A (110) slab of NiRuSi2 (space group No. 123) (4.1 Å film) was studied in PBEsol, where its mean distance to the nearest neighbour equals 2.400 Å, its distance between the film's outermost nuclei equals 2.074 Å and its shortest distance between two atoms equals 2.380 Å.

The (110) surface of AuGa2 (space group Fm-3m) (11.0 Å film) was studied in PBE, where its mean distance to the nearest neighbour equals 2.680 Å, its distance between the film's outermost nuclei equals 9.087 Å and its shortest distance between two atoms equals 2.649 Å.

Within PBEsol, a (100) slab of C3Ge2Si5 (space group No. 5) (3.8 Å film) is found to have a mean distance to the nearest neighbour of 1.967 Å, a distance between the film's outermost nuclei of 2.828 Å and a shortest distance between two atoms of 1.812 Å.

Within PBE, a (110) slab of AuPt (space group No. 123) (12.1 Å film) is found to have a mean distance to the nearest neighbour of 2.821 Å, a distance between the film's outermost nuclei of 10.24 Å and a shortest distance between two atoms of 2.761 Å.

Within PBEsol, a (001) slab of powellite (calcium molybdenum oxide) (11.3 Å film) is found to have a mean distance to the nearest neighbour of 1.875 Å, a distance between the film's outermost nuclei of 10.33 Å and a shortest distance between two atoms of 1.751 Å.

Within PBEsol, an ultrathin sheet of BaHf2Se12Sr is found to have a mean distance to the nearest neighbour of 2.754 Å, a height between the outermost atoms of 8.881 Å, a lattice constant a of 5.485 Å, a mean distance from Sr to its 9 nearest neighbours of 3.180 Å and a mean distance from Ba to its 9 nearest neighbours of 3.225 Å.

A (010) slab of CGe3Si2Sn2 (space group No. 8) (7.8 Å film) was studied in PBE, where its mean distance to the nearest neighbour equals 2.235 Å, its distance between the film's outermost nuclei equals 7.560 Å and its shortest distance between two atoms equals 1.818 Å.

Within PBEsol, a (100) slab of Mg2N4SiSn (space group No. 82) (4.7 Å film) is found to have a mean distance to the nearest neighbour of 1.898 Å, a distance between the film's outermost nuclei of 2.528 Å and a shortest distance between two atoms of 1.748 Å.

An ultrathin sheet of skippenite (Bi2Se2Te) (3 layers) was studied in PBE+D3(BJ), where its mean distance to the nearest neighbour equals 2.946 Å, its height between the outermost atoms equals 26.66 Å and its mean spacing of the layers equals 9.689 Å.

The (11-20) surface of Cs2O (space group R-3m) (12.8 Å film) was studied in PBE, where its mean distance to the nearest neighbour equals 2.715 Å, its distance between the film's outermost nuclei equals 10.99 Å and its shortest distance between two atoms equals 2.589 Å.

The (110) surface of rock-salt SnSb (space group Fm-3m) (17.2 Å film) was studied in PBEsol, where its mean distance to the nearest neighbour equals 2.954 Å, its distance between the film's outermost nuclei equals 15.26 Å and its shortest distance between two atoms equals 2.925 Å.

Within PBEsol, a (100)-oriented film of CoLaSi (about 8 Å thick (on the ordered crystal's own axes), with As for the outermost Si) is found to have a mean distance to the nearest neighbour of 2.447 Å, a height between the outermost atoms of 6.287 Å and a distance from a replaced site to the nearest atom of the rest of the film of 2.329 Å.